DFT results

formula, symmetry, system, theory, remark, result
unmodified HfO2(-111) in the monoclinic phase, -, "ordered monolayer of the phosphonic acid C10H6F17O3P (R-PO(OH)2 → RPO3H* + H*, R = 1H,1H,2H,2H-perfluorodecyl, H* on a surface anion), 2.29 × 10¹⁴ molecules/cm², 1 per cell", rev-vdW-DF2, "not checked against measurements; protons moved, so the layer isn't quite the equation's product", "per-molecule reaction energy ΔEr (from the uncoated surface and gaseous reactant, ΔEr < 0 favorable) -4.26 eV; reaction energy per unit area relative to the uncoated surface and gas-phase molecules (negative = favorable) -9.8 eV/nm²"
cubic diamond (C), -, "Cl_C center, chemical potentials referenced to the elemental phases", DFT-HSE06, not checked against measurements, formation energy with the Fermi level at midgap 15.23 eV; favored charge state for the Fermi level at the gap center 0.00 e; formation energy in the +2 charge state with the Fermi level at the valence band maximum 11.26 eV; formation energy in the +1 charge state with the Fermi level at the valence band maximum 12.66 eV; formation energy in the 0 charge state with the Fermi level at the valence band maximum 15.23 eV; formation energy in the -1 charge state with the Fermi level at the valence band maximum 19.08 eV
a (110) superlattice of perovskite SrTiO3 and LaScO3, -, "1 and 1 cation planes in turn, stress-free, space group P21, pseudocubic axes a ≤ b, single domain at 0 K and fixed strain", DFT-PBEsol, "the same calculation in r2SCAN+rVV10 missed its lab check; the cell is polar, so this may be a frozen ferroelectric's response; omits the quantum motion that keeps real SrTiO3 non-polar", average static dielectric constant 44.4; cross-plane static dielectric constant κ 56.2; static relative permittivity along the a axis 44.4; static permittivity in the b direction 45.3; static dielectric constant along c 43.4
one O atom filling a single W vacancy 5.1 Å beneath the Si-terminated (112) facet of tetragonal-phase WSi2, -, O displaced from the lattice site after relaxation, rev-vdW-DF2, this method missed its lab check on pure metals, "E_sub (O from H2O(g) − H2(g), W to W(s)) 3.07 eV"
bare W(110) surface, -, "HfCl4 adsorbed on a full inhibitor layer of thiophene (bound by thiophene → C4H4S*; 2.7 per nm²), surface cell area 1.48 nm², p = 10 Pa", transition-state theory on r2SCAN+rVV10, not checked against measurements; with estimated vibrations, "base-10 logarithm of the equilibrium fractional coverage of the intact adsorbate at 250 °C, without reactions -7.1"
(411) twin boundary in rutile TiO2, -, -, DFT-r2SCAN, not checked against measurements, perfect-crystal cleavage energy for the planes of the boundary 2.17 J m-2
*BHN(C(CH3)(NCH(CH3)2))(CH(CH3)2) → *iPr-amd + *BH step on cobalt (0001), -, "iPr-amd: N,N'-diisopropylacetamidinate", optB88-vdW//rev-vdW-DF2, not checked against measurements, energy of reaction with all species adsorbed separately 0.66 eV
the reaction Rh(MeCp)* → Rh(cyclo[C(CH2)CHCHCHCH])* + H* on Rh(111), -, -, r2SCAN+rVV10//rev-vdW-DF2, the same calculation in rev-vdW-DF2 missed its lab check; the slab's lower magnetic state isn't used, activation energy from the adsorbed reactant 0.81 eV
amorphous In-Ga oxide (In:Ga = 1:1), -, "O atom (bonded to 2 In and 1 Ga at 1.82 to 2.27 Å), defect-free, quenched sample 3", DFT-r2SCAN, such values missed their lab check; a learned potential made the glass, ¹⁷O C_Q 5.94 MHz; asymmetry ηQ of the quadrupole coupling tensor 0.29
clean TiN(100), -, "reaction MoCl5 → MoCl4* + Cl* at a full inhibitor layer of 1,2,4-triazole (bound by triazole → C2H2N3* + ½ H2; 5.6 per nm²), 1.78 nm² periodic slab model", rev-vdW-DF2//r2SCAN+rVV10, not checked against measurements; its electronic state is in doubt, "transition-state level, with the zero of energy at the separated reactants 0.67 eV; ΔE‡ (from the adsorbed state) 1.90 eV; change in transition-state energy due to the inhibitor (inhibited − uninhibited, most favorable site on each) 5.50 eV; reaction energy before product desorption, relative to the separated reactants -0.91 eV"
Si-O bond breaking in silicon oxynitride (modeled by the cluster SiF3-OSi(NH2)3) by H2O with assistance from H3PO4 in aqueous solution, -, "plus 3 explicit H2O, etchant conc. 1 M, proceeding associatively", ωB97M-V/SMD//B3LYP-D4, this method missed its lab check, "ΔG (separated reactants → TS5, H transfer, T = 25 °C) 9.0 kJ/mol; G_rel of the 5th intermediate (adduct, T = 25 °C, referenced to separated reactants) 0.7 kJ/mol; Gibbs free energy of TS6 (Si-O bond cleavage) relative to the separated reactants at 25 °C 8.1 kJ/mol; product-complex free energy at 25 °C, referenced to the free reactants -13.5 kJ/mol"
substitutional W on the Zr site in amorphous Ru50Zr50, -, mean value over the sites sampled, PBEsol on r2SCAN geometries, not checked against measurements; a learned potential made the glass; only 1 site gave a value, substitution energy with bulk W and bulk Zr as reference states 1.65 eV
"amorphous mixed oxide of indium, gallium and zinc in the atomic proportions 10:1:1", -, "In atom (bonded to 5 O; 3.65 Å from the defect) at an O vacancy holding one H (charge +1; as H on metal; the missing O was bonded to 3 In; nearest metals In at 2.0 Å, In at 2.3 Å, In at 2.4 Å, In at 3.1 Å and In at 3.6 Å)", DFT-r2SCAN, "such values missed their lab check, which had only other elements; a learned potential made the glass", ¹¹⁵In quadrupole coupling C_Q (eQV_zz/h) -129 MHz; asymmetry ηQ of the quadrupole coupling tensor 0.19
Mo, Im-3m, "adsorbed atomic N on the (110) surface, unreconstructed, with the step along [1-11], on the vicinal (5 4 -1) surface with terraces 11.5 Å wide, one N per 8.1 Å of step", r2SCAN+rVV10 on rescaled PBEsol geometries, not checked against measurements, "step binding energy (most stable step site vs. most stable terrace site, positive if the step is favored) -0.16 eV; change in step formation energy per unit length when N moves from a terrace site to a step site 19 meV/Å; base-10 logarithm of the occupation of the most favourable step site relative to the most favourable terrace site (dilute Boltzmann approximation, 25 °C) -2.6; base-10 logarithm of the occupation of the most favourable step site relative to the most favourable terrace site (dilute Boltzmann approximation, 200 °C) -1.7; base-10 logarithm of the occupation of the most favourable step site relative to the most favourable terrace site (dilute Boltzmann approximation, 400 °C) -1.2"
zinc blende GaN with Ca on 25% of the cation sites and Ta on 12.5% of the cation sites, -, "stress-free, one quasi-random Ga30Ca12Ta6N48 cell", HSE06 on r2SCAN+rVV10 geometries, not checked against measurements, "E_VBM − E_VBM(wurtzite), aligned at the anions 0.00 eV; E_CBM − E_CBM(wurtzite), aligned at the anions -0.19 eV"
H-terminated Si(111) (one H per top-layer Si atom), -, "C atom (in C2H5; bonded to 2 H and C, and to Si of the surface) of reacted C2H4 (turned into C2H5 (with H from the slab, on Si)), areal coverage of 0.87 per square nanometer", HSE06 ΔSCF on r2SCAN+rVV10 geometries, other products may be lower, "C 1s BE (vs. E_vac of the adsorbate-free surface, one-point calibration to experiment) 288.80 eV"
gaseous RuI3⁺, -, "quintet, cation of: ruthenium triiodide", ωB97X-D3(BJ), a ground state's spin is unsure, "vibrational wavenumber in the harmonic approximation (mode 1 out of 6, lowest first) 10 cm^-1; vibrational wavenumber in the harmonic approximation (mode 2 out of 6, lowest first) 38 cm^-1; vibrational wavenumber in the harmonic approximation (mode 3 out of 6, lowest first) 56 cm^-1; vibrational wavenumber in the harmonic approximation (mode 4 out of 6, lowest first) 197 cm^-1; vibrational wavenumber in the harmonic approximation (mode 5 out of 6, lowest first) 301 cm^-1; vibrational wavenumber in the harmonic approximation (mode 6 out of 6, lowest first) 331 cm^-1"
rutile-phase TiO2 containing 1 Al and 1 Ta in place of Ti atoms per 8 formula units, -, "most stable structure found, monoclinic Cm, (110) film epitaxially constrained to MoO2", DD-PBE0 on r2SCAN+rVV10 geometries, not checked against measurements; for one orientation of the dopants, calculated bandgap energy 3.59 eV
bare C54-TiSi2(001), -, "surface Si atom (bonded to 3 Si and 4 Ti, and to Ru of the adsorbate; 0.7 Å below the adsorbate-free surface's top heavy atom) beside intact adsorbed RuO4, coverage 0.64 per nm²", r2SCAN ΔSCF on r2SCAN+rVV10 geometries, "its lab check passed, but had no case like this; the thin slab distorts; the surface is metastable, as it has a lower form; partly dissociated, with a bond stretched by over 18%; at best metastable, as a reacted form is lower; a bond of the surface opens", "BE(Si 2p3/2) relative to the Fermi edge with single-line experimental calibration 98.91 eV; EB(Si 2p3/2) − EB(substrate Si 2p3/2) -0.06 eV; initial-state Si 2p3/2 chemical shift referenced to the substrate signal -0.19 eV; Si 2p3/2 XPS shift due to final-state effects, measured from the substrate's own peak 0.13 eV"
surface reaction AlI3* + CuCl* ⟶ AlClI3* + Cu* on the Al-terminated (001) slab of θ-phase CuAl2, -, -, r2SCAN+rVV10//rev-vdW-DF2, the same calculation in rev-vdW-DF2 missed its lab check; further bonds break past the saddle; the top lies below the separated reactants or products, activation energy relative to the separately adsorbed reactants 0.01 eV
MgSiO3 in non-crystalline form, -, "reaction Mg-O + HF → Mg-F + H-O of one molecule with one Mg-O bond, at one 3.05 Å bond picked as typical, with the attacked Mg bonded to 5 O, and the leaving O to 2 Si at angles of 77° and 149° to the bond", rev-vdW-DF2 on r2SCAN+rVV10 geometries, not checked against measurements; a learned potential made the glass; other bonds change too; the search is unsure in glasses with a metal; counted from a lower form of the glass, insertion energy of the intact molecule from the gas phase to a site beside the bond in the empty glass -0.47 eV
gaseous WCl5(SMe2), -, name: pentachloro(dimethyl sulfide)tungsten, ωB97M-V without VV10//ωB97X-D3(BJ), -, dipole moment 5.73 D
AlF⁺ formation from gaseous AlFI⁺ by neutral loss of I, -, -, ωB97M-V//ωB97X-D3(BJ), not checked against measurements, D(0 K) 3.27 eV
gaseous CS2⁺, -, "doublet, cation of: carbon disulfide", ωB97X-D3(BJ), -, ZPE 0.160 eV